{"formula": "LaPbZr2", "sg": "Cmcm, orthorhombic", "xc": "GAM", "formation energy [eV/atom]": -0.13}
{"formula": "Ti3Fe4Ga", "sg": "P4/mmm", "xc": "PET-OMat-S (machine-learned potential)", "remark": "without LO-TO splitting", "highest zone-center phonon [cm-1]": 370}
{"formula": "Al2S4Te", "sg": "C2/m, monoclinic", "xc": "MN12-SX", "computed smallest direct gap [eV]": 2.783}
{"formula": "IKNiO6", "sg": "P312, trigonal", "xc": "LC-ωPBE", "computed band gap [eV]": 8.53}
{"formula": "Sr4In3AuN4", "sg": "I4mm", "case": "+0.75% biaxial strain in the (001) plane", "xc": "r2SCAN", "density of states within about 0.4 eV of the Fermi level [states/eV per atom]": 0.344, "energy relative to the unstrained cell [meV/atom]": 0.737, "mean in-plane stress, positive in tension [GPa]": 0.923}
{"formula": "C22H12S4", "sg": "P-1", "xc": "r2SCAN+rVV10", "remark": "doubtful: the cell isn't fully relaxed", "hole mass (harmonic mean over directions) [m_e]": 3.795}
{"formula": "Co5Fe6Ni", "sg": "Immm, orthorhombic", "xc": "MACE-MPA-0 (machine-learned potential)", "lowest optical phonon at the zone centre (negative if imaginary) [cm⁻¹]": 113.6}
{"formula": "Y2Pt4CdGa", "sg": "P-3m1", "xc": "PBEsol", "formation energy [eV/atom]": -0.92}
{"formula": "ZrPt6Ag", "sg": "P4/mmm", "xc": "r2SCAN", "volume [Å³/atom]": 16.0}
{"formula": "CdCl6MnNa2", "sg": "R3, rhombohedral", "xc": "PBEsol", "volume [Å³/atom]": 23.1}
{"formula": "BiCl6CsGe", "sg": "P312, trigonal", "xc": "HISS", "lowest optical phonon at the zone centre (negative if imaginary) [cm⁻¹]": -99.45}
{"formula": "Pt4Sr5", "sg": "C2/m, monoclinic", "xc": "r2SCAN", "volume [Å³/atom]": 29.3}
{"formula": "BaNbP2", "sg": "R-3m, rhombohedral", "xc": "OFR2", "formation energy [eV/atom]": -0.90}
{"formula": "rock-salt ScSb", "sg": "Fm-3m", "xc": "HISS", "density of states within about 0.2 eV of the Fermi level [states/eV per atom]": 0.096, "shear modulus (Hill average) [GPa]": 45.12, "Young's modulus (Hill average) [GPa]": 112.3, "elastic constant C11 [GPa]": 163.9, "elastic constant C12 [GPa]": 28.00, "elastic constant C44 [GPa]": 34.11}
{"formula": "Co3Ir2Si5", "sg": "C2/m, monoclinic", "xc": "LDA", "remark": "doubtful: it includes the strain energy of another functional's geometry", "formation energy [eV/atom]": -0.50}
{"formula": "Bi4LaO9Sc", "sg": "Cm, monoclinic", "xc": "PBEsol", "computed smallest direct gap [eV]": 2.019}
{"formula": "MnRu2Co3", "sg": "C2/m", "case": "on the lattice of MnFe2Co3", "xc": "HISS", "magnetic moment [μB/atom]": 2.02}
{"formula": "TaC (tantalum carbide)", "sg": "P6_3/mmc, hexagonal", "measured": "TaC (face centered cubic, Fm-3m): Poisson's ratio 0.24", "xc": "PET-OMAD-S (machine-learned potential)", "elastic constant C44 [GPa]": 130.0, "Poisson's ratio (Hill average)": 0.353}
{"formula": "GaSe (gallium selenide)", "sg": "Fm-3m, cubic", "xc": "PET-OMat-S (machine-learned potential)", "energy relative to the I4/mmm structure [meV/atom]": -2.22}
{"formula": "AgHg2AlS4", "sg": "I-42m", "xc": "PBEsol", "volume [Å³/atom]": 23.0}
{"formula": "Au5In", "sg": "P-62m, hexagonal", "xc": "HSE06", "computed band gap [eV]": 0.00}
{"formula": "Fe4SiTi3", "sg": "Im-3m, cubic", "xc": "PBEsol", "density of states within about 0.2 eV of the Fermi level [states/eV per atom]": 0.194}
{"formula": "zinc-blende SiGe", "sg": "F-43m", "case": "-1.2% uniaxial strain along [001]", "xc": "MACE-MPA-0 (machine-learned potential)", "volume [Å³/atom]": 21.6}
{"formula": "HfZr5N6", "sg": "P-62m", "case": "on the lattice of HfZr5O6", "xc": "SevenNet-0 (machine-learned potential)", "elastic constant C44 [GPa]": 66.12, "Poisson's ratio (Hill average)": 0.364, "longitudinal speed of sound in a polycrystal [km/s]": 6.058, "transverse speed of sound in a polycrystal [km/s]": 2.802, "elastic Debye temperature [K]": 402.8}